## a-HfO₂ (6.7 OH/nm²), surface Hf atom (bonded to 6 O, and to Cl of the adsorbate; 1.4 Å below the adsorbate-free surface's top heavy atom) beside intact adsorbed NbCl5, coverage 0.84 per nm²
PBEsol ΔSCF on r²SCAN+rVV10 geometries results
remark: its lab check passed, but had no case like this; one small patch, and a learned potential made the glass; its calibration, in a metal, may not carry over; a bond of the surface opens; less sure for a transition metal in a compound
core-level Hf 4f7/2 binding energy (from the vacuum level of the adsorbate-free surface, calibrated to one measured line): 20.85 eV